Simulation summary

Within HSE06, rhombohedral In4NP2As [R3m, #160] (under 6 GPa) is found to have a DOS within ~0.2 eV of EF of 0.042 states/eV per atom.